Formula; System; Method; Remark; Result
monoclinic (P21/c) ZrO2 with Ti on 6.25% of the cation sites; clamped to the polar phase's (111) plane at -2% biaxial strain, in its own lowest orientation, one quasi-random Zr30Ti2O64 cell; r2SCAN+rVV10; the monoclinic phase is strongly distorted; "average dynamical charge of Ti, Born (transverse) 5.30 e; average dynamical charge of Zr, Born (transverse) 5.35 e; average dynamical charge of O, Born (transverse) -2.67 e"
titanium-doped HfO2, monoclinic P21/c polymorph, 6.25% cation-site doping; clamped to the polar phase's (001) plane at -3% biaxial strain, in its own lowest orientation, one quasi-random Hf30Ti2O64 cell; r2SCAN+rVV10; -; "average dynamical charge of Ti, Born (transverse) 5.15 e; average dynamical charge of Hf, Born (transverse) 5.18 e; average dynamical charge of O, Born (transverse) -2.59 e"
Pca2₁ Hf0.5Zr0.5O2 with 6.25% Ti on the cation sites; (111) film at 0% biaxial strain, one quasi-random Hf15Zr15Ti2O64 cell; r2SCAN+rVV10; -; "average dynamical charge of Ti, Born (transverse) 5.24 e; average dynamical charge of Hf, Born (transverse) 5.27 e; average dynamical charge of Zr, Born (transverse) 5.35 e; average dynamical charge of O, Born (transverse) -2.65 e"
Pca2₁ HfO2 with 12.5% Ti on the cation sites; (111) film at -2% biaxial strain, one quasi-random Hf28Ti4O64 cell; r2SCAN+rVV10; -; "average dynamical charge of Ti, Born (transverse) 5.19 e; average dynamical charge of Hf, Born (transverse) 5.26 e; average dynamical charge of O, Born (transverse) -2.62 e"